Computed values

Q: What does DFT-PBEsol give for tetragonal RbLiHgTe2 (I-4m2, tetragonal)?
A: The min. optical phonon freq. at Γ (imag. as negative) is 45.62 cm-1.

Task: estimate the PET-MAD-S 1.6 (machine-learned potential) result for orthorhombic BeHgGe2N4 (C222, orthorhombic).
Answer: min. optical phonon freq. at Γ (imag. as negative) -75.82 cm-1

Task: estimate the PET-MAD-S 1.6 (machine-learned potential) result for trigonal Ag2SnP2 (P-3m1, trigonal).
Answer: min. optical phonon freq. at Γ (imag. as negative) 78.72 cm-1

Q: What does HSE06+D3(BJ) give for monoclinic ordered Mg2TeI1.5Br0.5 (Cm, monoclinic)?
A: The min. optical phonon freq. at Γ (imag. as negative) is 51.87 cm-1.

Task: estimate the MACE-MPA-0 (machine-learned potential) result for orthorhombic Sc2AlSi2 (Immm, orthorhombic).
Answer: min. optical phonon freq. at Γ (imag. as negative) 143.8 cm-1

Q: What does DFT-PBEsol give for monoclinic Pb3Sn2MgS6 (C2/m, monoclinic)?
A: The min. optical phonon freq. at Γ (imag. as negative) is 40.05 cm-1.

Task: estimate the EAM (force field) result for rhombohedral Co2NiAl2 (R3m, rhombohedral).
Answer: min. optical phonon freq. at Γ (imag. as negative) 149.1 cm-1

Task: estimate the MACE-MPA-0 (machine-learned potential) result for orthorhombic ordered Hg0.4Cd0.6Se0.8Te0.2 (Imm2, orthorhombic).
Answer: min. optical phonon freq. at Γ (imag. as negative) 20.10 cm-1

Q: What does DFT-r2SCAN give for rhombohedral HfCr3C2N2 (R-3m, rhombohedral) (remark: not the ground state; doubtful)?
A: The min. optical phonon freq. at Γ (imag. as negative) is 114.8 cm-1.

Q: What does DFT (LDA) give for LaOs2Hg2C (P4/mmm)?
A: The min. optical phonon freq. at Γ (imag. as negative) is 49.15 cm-1.

Task: estimate the PET-MAD-S 1.6 (machine-learned potential) result for tetragonal Cs2In2Bi2S (I4/mmm, tetragonal).
Answer: min. optical phonon freq. at Γ (imag. as negative) 26.75 cm-1

Task: estimate the SevenNet-0 (machine-learned potential) result for monoclinic Y4Ni4Ga (C2/m, monoclinic).
Answer: min. optical phonon freq. at Γ (imag. as negative) 67.66 cm-1